clean Ru(0001), surface Ru atom (bonded to 9 Ru, and to O of the adsorbate; level with the adsorbate-free surface's top heavy atom) beside reacted SOCl2 (split into OS (on Ru) and 2 × Cl (on Ru)), adsorption density 0.99 nm⁻²
functional: r2SCAN+rVV10
remark: other products may be lower
shortest Ru–Ru bond length: 2.59 angstrom
longest Ru–Ru bond: 2.74 angstrom
interatomic distance of the Ru-O bond (substrate to adsorbate): 2.05 angstrom